DFT results

r²SCAN run on VTc [#221] finished: B_0 = 273 GPa